First-principles data

BiSbSe2Cl2 [Pm] was studied in DFT (LDA), where its ΔE_mix vs. P21/m SbSeCl and P21/m BiSeCl equals 0.541 meV atom⁻¹.